At the HSE06 level, O_i in Zn2SnO4 (zinc tin oxide) (space group P4122) shows a (1+/0) thermodynamic transition level above the valence band edge of 0.92 eV, a (1+/0) thermodynamic transition level below the conduction band edge of 2.39 eV, a (0/2-) thermodynamic transition level above the valence band edge of 3.12 eV and a (0/2-) thermodynamic transition level below the conduction band edge of 0.20 eV. At the HSE06 level, the F_S–V_S center in molybdenite (MoS2) (space group P63/mmc) (remark: at or just beyond a band edge in HSE06) shows a (1-/2-) thermodynamic transition level above the valence band edge of 1.44 eV and a (1-/2-) thermodynamic transition level below the conduction band edge of 0.00 eV. At the DD-RSH-CAM level, N_O in Ba2Sc2B4O11 (space group C2/c) (4e Wyckoff site, (x, y, z) = (0, 0.58, 0.25)) shows a (1+/0) thermodynamic transition level above the valence band edge of 1.94 eV, a (1+/0) thermodynamic transition level below the conduction band edge of 5.71 eV, a (0/1-) thermodynamic transition level above the valence band edge of 3.63 eV and a (0/1-) thermodynamic transition level below the conduction band edge of 4.02 eV. According to r2SCAN with HSE06 band edges, V_Ba in BaPdP2O8 (space group C2/m) (atomic chemical potentials pinned by the products of host decomposition) has a defect formation energy ΔHD,q (q = +1, EF = EV) of 3.81 eV and a defect formation energy ΔHD,q (q = -2, EF = EV) of 4.82 eV. According to r2SCAN+U, the (11-1) surface of Na2Mn(SO4)2 (space group C2/c) (ending in Na over O, O and SO2) has an E − E_VBM of occupied surface states of 0.11 eV, an onset of empty surface states below the bulk CB edge of 0.35 eV and a direction-averaged surface stress (tensile positive) of 0.7 N/m. At the r2SCAN with HSE06 band edges level, Al on Be's site in Cd3BeS4 (space group I-42m) shows a (1+/0) thermodynamic transition level above the valence band edge of 2.67 eV and a (1+/0) thermodynamic transition level below the conduction band edge of 0.04 eV. According to r²SCAN, Ga vacancy in InGaZnO4 (space group P2/m) (an ordered alloy) (remark: v_Ga can rearrange into a lower defect) has a metastable (1-/2-) thermodynamic transition level above the valence band edge of 0.66 eV and a metastable (2-/3-) thermodynamic transition level above the valence band edge of 0.99 eV. According to r2SCAN with HSE06 band edges, V_O in lithiowodginite (Ta3LiO8) (frac. coords [0.15, 0.05, 0.06], Wyckoff symbol 8f) (remark: further charges may be stable) has a (2+/1+) thermodynamic transition level above the valence band edge of 3.76 eV, a (2+/1+) thermodynamic transition level below the conduction band edge of 1.18 eV, a (1+/0) thermodynamic transition level above the valence band edge of 3.94 eV and a (1+/0) thermodynamic transition level below the conduction band edge of 1.00 eV. At the r2SCAN with HSE06 band edges level, S vacancy in CuGaTeS (space group Cc) shows a (2+/0) thermodynamic transition level above the valence band edge of 0.09 eV, a (2+/0) thermodynamic transition level below the conduction band edge of 1.53 eV, a (0/2-) thermodynamic transition level above the valence band edge of 1.09 eV and a (0/2-) thermodynamic transition level below the conduction band edge of 0.54 eV. According to r²SCAN, the (100) surface of U4Tc7Si6 (space group Im-3m) (ending in U4Tc2 over Si) has a vacuum work function of 3.39 eV. According to r2SCAN+rVV10, the (011) surface of BaLaAgTe3 (space group Cmcm) (ending in Ag over Te) has a surface energy per unit area of 0.51 J m-2. According to r2SCAN with HSE06 band edges, Ce_Zn in Zn2SeS (space group R3m) (crystallographic site 3a located at 0, 0, 0.49) (remark: further charges may be stable) has a (1+/0) thermodynamic transition level above the valence band edge of 2.55 eV and a (1+/0) thermodynamic transition level below the conduction band edge of 0.06 eV.